DFT results

PET-OMAD-S (machine-learned potential) run on Ge5SiP6, sheet, +2.4% biaxial strain in its plane finished: elastic strain energy = 10.06 meV atom⁻¹, average in-plane stress σ2D (+ tensile, − compressive) = 2.050 N/m
EAM (force field) run on TiW2Ta2 (Cm), -3.6% uniaxial strain along [001], other dimensions held finished: elastic strain energy = 27.27 meV atom⁻¹, longitudinal stress in uniaxial tension (+) or compression (−) = -15.15 GPa
DFT (PBEsol) run on WMo2Si6 (C222), -2.4% uniaxial strain along [001], other dimensions held finished: elastic strain energy = 11.74 meV atom⁻¹, longitudinal stress in uniaxial tension (+) or compression (−) = -11.93 GPa
PBE+D3(BJ) run on ordered In0.25Ga0.75Te (#156), uniaxial strain ∥ [1-100]: -2% finished: elastic strain energy = 2.392 meV atom⁻¹, longitudinal stress in uniaxial tension (+) or compression (−) = -1.189 GPa
PBE+D3(BJ) run on Mo2S3Se (P3m1), -3% uniaxial strain along [1-100] finished: elastic strain energy = 11.00 meV atom⁻¹, longitudinal stress in uniaxial tension (+) or compression (−) = -6.692 GPa
PET-OMAD-S+D3(BJ) (machine-learned potential) run on trigonal tellurium (#154), uniaxial strain ∥ [11-20]: +1.6% (remark: doubtful) finished: elastic strain energy = -0.224 meV atom⁻¹, longitudinal stress in uniaxial tension (+) or compression (−) = -0.104 GPa
DFT (PBEsol) run on ordered AlIn0.5Ga0.5O3 (#146), uniaxial strain ∥ [11-20]: +0.8% finished: elastic strain energy = 0.532 meV atom⁻¹, longitudinal stress in uniaxial tension (+) or compression (−) = 2.441 GPa
MEAM (force field) run on MnFeCo6 (#123), biaxial ε∥ = +2.4%, (100) plane finished: elastic strain energy = 8.031 meV atom⁻¹, average in-plane stress (σxx + σyy)/2 (tensile > 0) = 4.467 GPa
PET-OMat-S (machine-learned potential) run on TiTaAlC (#164), +3% (0001) biaxial strain, out-of-plane dimension fixed finished: elastic strain energy = 28.34 meV atom⁻¹, average in-plane stress (σxx + σyy)/2 (tensile > 0) = 9.924 GPa
rev-vdW-DF2 run on Ge2As2Te5 (#164), biaxial ε∥ = +0.8%, (0001) plane finished: elastic strain energy = 0.968 meV atom⁻¹, average in-plane stress (σxx + σyy)/2 (tensile > 0) = 0.693 GPa
PW91 run on α-lithium gallate, uniaxial strain ∥ [0001]: -0.5% finished: elastic strain energy = 0.147 meV atom⁻¹, longitudinal stress in uniaxial tension (+) or compression (−) = -0.996 GPa
PET-OMAD-S (machine-learned potential) run on ordered In0.25Ga0.25Al0.5P (#111), uniaxial strain ∥ [001]: -3.6% finished: elastic strain energy = 5.559 meV atom⁻¹, longitudinal stress in uniaxial tension (+) or compression (−) = -2.250 GPa
DFT (PBE) run on Ge2N2O (#36), +1% (001) biaxial strain, out-of-plane dimension fixed finished: elastic strain energy = 1.736 meV atom⁻¹, average in-plane stress (σxx + σyy)/2 (tensile > 0) = 1.938 GPa
SevenNet-l3i5+D3(BJ) (machine-learned potential) run on Ga2AlAs3 (#119), uniaxial strain ∥ [110]: +3% finished: elastic strain energy = 3.405 meV atom⁻¹, longitudinal stress in uniaxial tension (+) or compression (−) = 1.681 GPa
DFT (PBEsol) run on GaSc3O6 (R3), +0.5% biaxial strain in the (0001) plane finished: elastic strain energy = 0.561 meV atom⁻¹, average in-plane stress (σxx + σyy)/2 (tensile > 0) = 1.855 GPa
DFT (PBE) run on tetragonal perovskite lead titanate, uniaxial strain ∥ [001]: +0.8% finished: elastic strain energy = -0.018 meV atom⁻¹, longitudinal stress in uniaxial tension (+) or compression (−) = 0.225 GPa